amorphous SiO2 with 4.1 OH per nm², reaction O-H* + MoF6 → O-MoF5* + HF at a full inhibitor layer of butylphosphonic acid (bound by BuPO3H2 + OH* → PC4H10O3* + H2O; 3.4 per nm²), 1.45 nm² cell, gas at 10 Pa by transition-state theory on rev-vdW-DF2//r²SCAN+rVV10 (remark: not checked against measurements; one patch of a glass that a learned potential made; the slab has a lower form; with estimated vibrations) → log10 of the rate constant of the reaction from the adsorbed state in s⁻¹ (400 °C) -6.5